Simulation summary

Within rev-vdW-DF2//r2SCAN+rVV10, the reaction Al(acac)2* + F* + Sn(acac)2(g) → Al(acac)3* + SnF(acac)(g) at a top Al atom (originally bonded to 3 F and 3 O) on fluorinated α-Al2O3(0001) with 10.2×10¹⁴ F/cm² (in a rebuilt form of the surface, 1.37 nm² cell) (remark: not checked against measurements; a state may be metastable; crowded by its periodic images; the starting site has a lower form; the surface has many rebuilt forms, and lower ones may exist) is found to have a reaction energy of the ligand's uptake of 0.03 eV.